First-principles data

At the PET-MAD-S 1.6+D3(BJ) (machine-learned potential) level, Hg3MgSeTe3 (Pmm2) shows a G_Hill of 11.41 GPa, a Young's modulus (Voigt–Reuss–Hill average) of 31.35 GPa, a Voigt-Reuss-Hill Poisson ratio ν_VRH of 0.374, a longitudinal sound velocity vl (polycrystalline) of 2.875 km/s, an aggregate shear-wave velocity VS of 1.291 km/s and a Debye temperature ΘD from the average sound velocity of 135.2 K. At the HSE06 level, Au2Al (C2/m) (remark: doubtful: it relaxed to a cell whose proportions differ from the given one's by over 8%; without LO-TO splitting) shows a top zone-centre optical mode of 287 1/cm.